Q: What does rev-vdW-DF2 give for the band of the antisymmetric deformation of CH3 bonded to Si and W (mixed with the umbrella of CH3 bonded to N; the higher in wavenumber of 2 such; 2 modes per cell) at the reacting site after the step SiMe3(NMe2) → SiMe3* + NMe2* on clean W(110) (simulation cell of 1.1 nm²) (remark: not checked against measurements; the product may have lower forms)?
A: The IR intensity per cell with the field normal to the surface is 0.4 km/mol.

Q: What does HISS give for interstitial Ga in zinc-blende GaP in F-43m (net spin 0 μB at charge +1 and 1 μB at charge 0) (remark: one charge is never the lowest (negative U); from an extrapolated curve; such values missed their lab check)?
A: The reorganization energy in charge state 0, from the optimized geometry of charge state +1 is 0.76 eV.